DFT results

- tetragonal Sr-Pt-Cu-Ga compound SrPt<sub>2</sub>CuGa (100) (I-4m2, no. 119), 6.3 Å thick film: HISS (remark: doubtful: it includes the strain energy of another functional's geometry) surface formation energy 1.03 J/m²
- FePt2Ga (I4/mmm), (100) surface, 3.9 Å film: HSE (remark: doubtful: it includes the strain energy of another functional's geometry) surface formation energy 1.70 J/m²
- monoclinic IrRb<sub>2</sub>O<sub>2</sub>F<sub>4</sub> (110) (C2/m, no. 12), 15.5 Å thick film: DFT-LDA (remark: doubtful: it includes the strain energy of another functional's geometry) surface formation energy 0.37 J/m²
- orthorhombic LaGe (lanthanum monogermanide) (Cmcm, no. 63), (100) surface plane, 9.1 Å thick film: HISS (remark: doubtful: it includes the strain energy of another functional's geometry) surface formation energy 1.32 J/m²
- orthorhombic ordered Mg<sub>0.5</sub>Zn<sub>0.5</sub>S (010) (Pmc2<sub>1</sub>, no. 26), 13.5 Å thick film: r²SCAN surface formation energy 0.63 J/m²
- tetragonal Ag-Sn compound Ag<sub>3</sub>Sn (100) (I4/mmm, no. 139), 8.4 Å thick film: DFT-LDA (remark: doubtful: it includes the strain energy of another functional's geometry) surface formation energy 1.04 J/m²
- CsCl-type ZnEr (110), 5.0 Å thick film: MACE-MPA-0 (machine-learned potential) surface formation energy 1.04 J/m²
- Mn5Co6Si (Immm), (001) surface, 11.9 Å film: MACE-MPA-0 (machine-learned potential) surface formation energy 2.04 J/m²